r2SCAN+rVV10 gives a BiTeBr/MoSi2N4 van der Waals heterostructure a binding energy of 13.8 meV/Å², a spacing of 3.34 Å and an interface dipole of 0.0637 eV. r2SCAN+rVV10 predicts that a Fm-3m Pd(100)/Pm-3m SrTiO3(100) stack has a shortest distance across of 2.15 Å and an interface dipole of 0.692 eV.